Calculated properties

formula; functional; remark; result
orthorhombic Sb₂S₃(100) on a tetragonal BaMoO₄(001) substrate; r2SCAN+rVV10; -; "work of separation 0.289 J/m^2; shortest interfacial contact distance 2.75 Å; interface dipole (ID) 0.199 eV"
I4/mmm TiGa3(101) on Cmcm FeAl6(001), fit 2; r2SCAN+rVV10; -; "work of separation 2.83 J/m^2; shortest interfacial contact distance 2.34 Å; contact potential -0.0190 eV"
hexagonal Hf₅Ge₃(101̄0) on an orthorhombic Ca₂SnO₄(010) substrate; r2SCAN+rVV10; this method failed a lab check: work of separation; work of separation 4.01 J/m^2
CH on MgAl2S4; r2SCAN+rVV10 with HSE06 band edges; this method failed a lab check: barrier for holes; VBO (MgAl₂S₄ relative to CH) -0.588 eV